With DFT (r2SCAN), we obtain for a threefold-coordinated Ga with a dangling bond, bonded to two As and one O, near the interface of Al2O3 on the cation-terminated In0.5Ga0.5As(001) surface (0.5 Å into the In0.5Ga0.5As from interface 2, the lower cation-terminated (001) face of In0.5Ga0.5As against Al2O3, total charge 0, reaction: Ga-H + H2O → Ga-OH + H2) (remark: one path at one site in one model; an end point may not be fully relaxed; more than one step, with one saddle converged; not checked against measurements) an energy of the transition state with respect to a lone neutral passivated site and a free H2O molecule of 0.25 eV.
With hybrid DFT (HSE06), we obtain for a Ga dangling bond (backed by three N) near the interface of SiO2 on the polar faces of GaN (0.7 Å into the GaN from interface 1, the Ga face, (0001), of GaN against SiO2, total charge 0, reaction: Ga-H + H2O → Ga-OH + H2) (remark: one path at one site in one model; an end point may not be fully relaxed; more than one step, with one saddle converged; not checked against measurements) an energy of the transition state with respect to a lone neutral passivated site and a free H2O molecule of 1.08 eV.